{"formula": "Ni2MnTi3(PO4)6", "sg": "R3", "xc": "r²SCAN+U shifted to the HSE06 gap", "static refractive index n(0)": 1.85, "electronic dielectric constant": 3.43, "refractive index at 589 nm": 1.93, "double refraction at long wavelengths": 0.015, "birefringence Δn at 589 nm": 0.010, "direct optical absorption onset E_onset at 1 μm⁻¹ [eV]": 2.30}
{"formula": "CrSbI6", "sg": "No. 5", "xc": "r²SCAN+U+rVV10 shifted to the HSE06 gap", "static refractive index n(0)": 2.61, "electronic dielectric constant": 6.80, "refractive index at 589 nm": 3.06, "double refraction at long wavelengths": 0.110, "birefringence Δn at 589 nm": 0.174, "direct optical absorption onset E_onset at 1 μm⁻¹ [eV]": 1.65}
{"formula": "BaTiSi2O7", "sg": "C2", "xc": "r²SCAN shifted to the HSE06 gap", "static refractive index n(0)": 1.89, "electronic dielectric constant": 3.56, "refractive index at 589 nm": 1.93, "double refraction at long wavelengths": 0.038, "birefringence Δn at 589 nm": 0.043, "V-number": 28}
{"formula": "TlPbYCl6", "sg": "No. 163", "xc": "r²SCAN+rVV10 shifted to the HSE06 gap", "static refractive index n(0)": 1.86, "electronic dielectric constant": 3.47, "refractive index at 589 nm": 1.91, "double refraction at long wavelengths": 0.051, "birefringence Δn at 589 nm": 0.056, "V-number": 25}
{"formula": "PbReO4I", "sg": "No. 31", "xc": "r²SCAN shifted to the HSE06 gap + SOC", "static refractive index n(0)": 2.32, "electronic dielectric constant": 5.39, "refractive index at 589 nm": 2.51, "double refraction at long wavelengths": 0.191, "birefringence Δn at 589 nm": 0.332, "direct optical absorption onset E_onset at 1 μm⁻¹ [eV]": 2.64}
{"formula": "Na2NpSnS4", "sg": "No. 10", "xc": "r²SCAN shifted to the HSE06 gap", "static refractive index n(0)": 2.66, "electronic dielectric constant": 7.09, "refractive index at 589 nm": 2.67, "double refraction at long wavelengths": 0.533, "birefringence Δn at 589 nm": 0.320, "direct optical absorption onset E_onset at 1 μm⁻¹ [eV]": 1.31}
{"formula": "K2AgMgF6", "sg": "No. 123", "xc": "r²SCAN shifted to the HSE06 gap", "static refractive index n(0)": 2.14, "electronic dielectric constant": 4.57, "refractive index at 589 nm": 3.78, "double refraction at long wavelengths": 0.953, "birefringence Δn at 589 nm": 3.066, "direct optical absorption onset E_onset at 1 μm⁻¹ [eV]": 2.01}
{"formula": "Li4PmHo3Se8", "sg": "No. 166", "xc": "r²SCAN shifted to the HSE06 gap", "static refractive index n(0)": 2.48, "electronic dielectric constant": 6.16, "refractive index at 589 nm": 2.66, "double refraction at long wavelengths": 0.112, "birefringence Δn at 589 nm": 0.154, "direct optical absorption onset E_onset at 1 μm⁻¹ [eV]": 3.38}
{"formula": "NaCaBeSi2O6F", "sg": "P212121", "xc": "r²SCAN shifted to the HSE06 gap", "static refractive index n(0)": 1.58, "electronic dielectric constant": 2.49, "refractive index at 589 nm": 1.59, "double refraction at long wavelengths": 0.006, "birefringence Δn at 589 nm": 0.006, "V-number": 81, "measured": "refractive index 1.595 (leucophanite, at 589 nm, single listed value), size of the birefringence 0.027 (leucophanite, single crystal, at 589 nm)"}
{"formula": "GdBi3O4Br4", "sg": "No. 99", "xc": "r²SCAN+rVV10 shifted to the HSE06 gap", "static refractive index n(0)": 2.36, "electronic dielectric constant": 5.56, "refractive index at 589 nm": 2.46, "double refraction at long wavelengths": 0.169, "birefringence Δn at 589 nm": 0.193, "V-number": 18}
{"formula": "Cs2GaP3O10", "sg": "No. 14", "xc": "r²SCAN shifted to the HSE06 gap", "static refractive index n(0)": 1.57, "electronic dielectric constant": 2.47, "refractive index at 589 nm": 1.58, "double refraction at long wavelengths": 0.008, "birefringence Δn at 589 nm": 0.008, "V-number": 76}
{"formula": "K2LiFeCl6", "sg": "Fm-3m", "xc": "r²SCAN+U shifted to the HSE06 gap", "static refractive index n(0)": 1.81, "electronic dielectric constant": 3.29, "refractive index at 589 nm": 1.90, "V-number": 10, "direct optical absorption onset E_onset at 1 μm⁻¹ [eV]": 3.12, "computed absorption onset relative to the band gap [eV]": 0.24}